{"compound": "ZrS2", "space_group": "P42/nmc, No. 137", "method": "LDA (VWN)", "remark": "doubtful: it includes the strain energy of another functional's geometry", "total-energy difference E − E_Fm-3m [meV atom⁻¹]": -56.04}